AgTi2(AsO4)3 (R-3c) by r2SCAN shifted to the HSE06 gap → n⊥c (λ = 589 nm) 1.92, n (E ∥ c, λ = 589 nm) 1.97
cubic Rb2Pb2(CO3)3 (I2_13) by r2SCAN → number of electrons in occupied 2p states per C atom 1.4, C 2p-band center vs. VBM (occupied states) -6.20 eV, number of electrons in occupied 2p states per O atom 4.8, O 2p-band center vs. VBM (occupied states) -3.42 eV
AgCrSnSe3 (Cmcm) by HSE06 → computed electronic band gap 0.99 eV
tetragonal Y4GeAs2 (I-42d) by r2SCAN → plasma energy 1.88 eV, root-mean-square Fermi velocity 2.46 ×10⁵ m/s, resistivity–mean free path product (ρλ) 37.9 ×10⁻¹⁶ Ω m², lowest free-carrier plasma energy 1.86 eV, Drude plasma energy (maximum over directions) 1.91 eV, figure of merit ρλ along the optimal transport axis 36.9 ×10⁻¹⁶ Ω m²